{"formula": "Au5Sn", "sg": "R32", "case": "Re substituting for Sn, 1 in 4", "xc": "r²SCAN+SOC", "density of states within about 0.4 eV of the Fermi level [states/eV per atom]": 0.415}
{"formula": "MnSnSe4", "sg": "C2/m", "case": "neutral Sn-site vacancy, 36-atom cell", "xc": "LDA", "density of states within about 0.4 eV of the Fermi level [states/eV per atom]": 0.533, "spin polarisation near the Fermi level [%]": 1.49, "net spin moment of the cell [μB]": 15.35, "largest spin moment on one atom [μB]": 2.911}
{"formula": "AuCr4GaS8", "sg": "F-43m", "case": "Zn replacing Au, 1 in 4", "xc": "r2SCAN", "remark": "not the ground state", "density of states within about 0.4 eV of the Fermi level [states/eV per atom]": 0.140, "net spin moment of the cell [μB]": 47.15, "largest spin moment on one atom [μB]": 2.876}
{"formula": "Zr3Ta4C7", "sg": "C2/m", "xc": "vdW-DF3-opt2", "density of states within about 0.4 eV of the Fermi level [states/eV per atom]": 0.277}
{"formula": "tetragonal Pt3Al", "sg": "P4/mbm", "case": "Ag replacing Al, 1 in 8", "xc": "PBEsol", "density of states within about 0.4 eV of the Fermi level [states/eV per atom]": 0.635}
{"formula": "C15 TaV2", "sg": "Fd-3m", "case": "In replacing Ta, 1 in 8", "xc": "PBEsol", "density of states within about 0.4 eV of the Fermi level [states/eV per atom]": 1.094}
{"formula": "CaMg4Rh", "sg": "Pmma", "case": "neutral Mg on the Rh site, 24-atom cell", "xc": "HSE06", "density of states within about 0.4 eV of the Fermi level [states/eV per atom]": 0.460}
{"formula": "Ca3MgAg2", "sg": "P4/mmm", "xc": "vdW-DF2", "density of states within about 0.4 eV of the Fermi level [states/eV per atom]": 0.767}
{"formula": "ScZrS", "sg": "P4/nmm", "xc": "HSE06", "density of states within about 0.4 eV of the Fermi level [states/eV per atom]": 0.588}
{"formula": "Ti4GaN2", "sg": "Cmcm", "case": "O replacing N, 25% O", "xc": "r2SCAN", "density of states within about 0.4 eV of the Fermi level [states/eV per atom]": 0.489}
{"formula": "ZrWN", "sg": "P4/nmm", "case": "neutral interstitial N, 24-atom cell", "xc": "PBEsol", "density of states within about 0.4 eV of the Fermi level [states/eV per atom]": 0.691}
{"formula": "BaAg2InSe4", "sg": "I-42m", "case": "neutral Se-site vacancy, 32-atom cell", "xc": "optB88-vdW", "density of states within about 0.4 eV of the Fermi level [states/eV per atom]": 0.222}
{"formula": "Mn2GeS4", "sg": "I41/amd", "case": "Br replacing S, 1 in 16", "xc": "PBEsol", "density of states within about 0.4 eV of the Fermi level [states/eV per atom]": 0.608, "spin polarisation near the Fermi level [%]": -9.28, "net spin moment of the cell [μB]": 28.29, "largest spin moment on one atom [μB]": 3.511}
{"formula": "ordered Ga0.5Al0.5As0.25Sb0.75", "sg": "P3m1", "case": "neutral Sb-site vacancy (next to 1 Al and 3 Ga), 32-atom cell", "xc": "optPBE-vdW", "density of states within about 0.4 eV of the Fermi level [states/eV per atom]": 0.109}
{"formula": "Ti2NbCo6Al3", "sg": "Pmm2", "case": "Ta replacing Ti (next to 4 Al and 8 Co), 1 in 8", "xc": "PBEsol", "density of states within about 0.4 eV of the Fermi level [states/eV per atom]": 0.782}
{"formula": "A15 Ta3Sn", "case": "W replacing Sn, 1 in 8", "xc": "GAM", "density of states within about 0.4 eV of the Fermi level [states/eV per atom]": 0.901}
{"formula": "ScGe3", "sg": "Cmcm", "case": "neutral Sc-site vacancy, 32-atom cell", "xc": "PBEsol", "density of states within about 0.4 eV of the Fermi level [states/eV per atom]": 0.396}
{"formula": "Hf2TaMoSi2", "sg": "Pmc21", "case": "vanadium replacing Ta, 1 in 4", "xc": "MS-B86bl", "density of states within about 0.4 eV of the Fermi level [states/eV per atom]": 0.311}
{"formula": "IrCuAl2", "sg": "Cmme", "case": "Sn substituting for Al (12-fold site), 1 in 24", "xc": "r2SCAN", "density of states within about 0.4 eV of the Fermi level [states/eV per atom]": 0.135}
{"formula": "Fe3CoNi4", "sg": "R3m", "xc": "PBEsol", "density of states within about 0.4 eV of the Fermi level [states/eV per atom]": 1.342, "spin polarisation near the Fermi level [%]": -23.26, "largest spin moment on one atom [μB]": 2.447}
{"formula": "La2AgCu3As4", "sg": "P-4m2", "case": "neutral La-site vacancy, 30-atom cell", "xc": "HSE06", "density of states within about 0.4 eV of the Fermi level [states/eV per atom]": 0.207}
{"formula": "ScNiAl", "sg": "P31m", "xc": "r²SCAN+rVV10", "density of states within about 0.4 eV of the Fermi level [states/eV per atom]": 0.671}
{"formula": "ordered Sr1.75Ca0.25Sb0.5As0.5", "sg": "Immm", "case": "close pair", "xc": "r²SCAN+SOC", "density of states within about 0.4 eV of the Fermi level [states/eV per atom]": 0.457}
{"formula": "Ta2Ru", "sg": "P-3m1", "case": "Au replacing Ru, 1 in 12", "xc": "PBEsol", "density of states within about 0.4 eV of the Fermi level [states/eV per atom]": 0.580}
{"formula": "ZrPtGa2", "sg": "Pnma", "xc": "HSE06", "density of states within about 0.4 eV of the Fermi level [states/eV per atom]": 0.172}
{"formula": "Ti2CuPt2", "sg": "Fmm2", "xc": "SOGGA11", "density of states within about 0.4 eV of the Fermi level [states/eV per atom]": 0.901}
{"formula": "Pd2Ge", "sg": "P31m", "case": "Bi replacing Pd (11-fold site), 1 in 18", "xc": "TM", "density of states within about 0.4 eV of the Fermi level [states/eV per atom]": 0.253}
{"formula": "AgGa7", "sg": "Fm-3m", "case": "Al replacing Ga (next to 12 Ga), 1 in 28", "xc": "r2SCAN", "density of states within about 0.4 eV of the Fermi level [states/eV per atom]": 0.364}
{"formula": "D022 NbPd3", "sg": "I4/mmm", "case": "Al replacing Nb, 1 in 9", "xc": "r2SCAN", "density of states within about 0.4 eV of the Fermi level [states/eV per atom]": 0.453}
{"formula": "MgFeIr2", "sg": "P4/mmm", "xc": "AM05", "density of states within about 0.4 eV of the Fermi level [states/eV per atom]": 0.927, "largest spin moment on one atom [μB]": 2.022}
{"formula": "FeCo3Pt4", "sg": "I4/mmm", "case": "neutral Co on the Fe site, 32-atom cell", "xc": "r2SCAN", "density of states within about 0.4 eV of the Fermi level [states/eV per atom]": 0.658, "spin polarisation near the Fermi level [%]": -56.79, "net spin moment of the cell [μB]": 42.99, "largest spin moment on one atom [μB]": 3.403}
{"formula": "Ni5Cu7", "sg": "P3m1", "xc": "r²SCAN+rVV10", "density of states within about 0.4 eV of the Fermi level [states/eV per atom]": 0.711, "spin polarisation near the Fermi level [%]": -51.58, "largest spin moment on one atom [μB]": 0.737}